Calculations on BaCaSe2 (P4/mmm) with HSE06 hybrid DFT (remark: doubtful: it includes the strain energy of another functional's geometry) yield an energy of mixing from BaSe and CaSe in the Fm-3m structure of 109.6 meV/atom.
Calculations on MgAg2Al2 (C2/m) (at 1.5 GPa) with PET-OMat-S (machine-learned potential) (remark: without LO-TO splitting) yield a highest zone-center phonon frequency of 348 cm⁻¹.
Calculations on CdSe (P42/mnm) (+3.6% shear strain between [110] and [001]) with r2SCAN meta-GGA (remark: without LO-TO splitting) yield a highest zone-center phonon frequency of 191 cm⁻¹.
With DFT-LDA, we obtain for VCrNbC3 (C2) a density of states within about 0.4 eV of the Fermi level of 0.749 states/eV per atom, a spin polarisation near the Fermi level of 6.22 % and a largest spin moment on one atom of 0.318 μB.